Calculated properties

clean Mo(110), reaction Mo(CO)6 → Mo(CO)5* + CO* at a full inhibitor layer of 1,3-dimethylimidazol-2-ylidene (bound by IMe → C5H7N2* + ½ H2; 2.6 per nm²), 1.54 nm² cell | r2SCAN+rVV10 (remark: an unconfirmed saddle; the inhibitors move aside, over an unknown barrier) | smaller reactive Mo-C separation at the transition state: 2.87 angstrom | TS Mo···C distance, longer reacting contact: 3.43 angstrom